According to r²SCAN, trigonal Nb10Ga6C (No. 162) has a rms displacement along one axis at 298 K (Nb) of 0.063 Å, a rms displacement along one axis at 298 K (Ga) of 0.070 Å and a rms displacement along one axis at 298 K (C) of 0.070 Å. At the r²SCAN level, tetragonal PrBi2O4Br (No. 123) shows a rms displacement along one axis at 298 K (Pr) of 0.078 Å, a rms displacement along one axis at 298 K (Bi) of 0.080 Å, a rms displacement along one axis at 298 K (O) of 0.088 Å and a rms displacement along one axis at 298 K (Br) of 0.131 Å.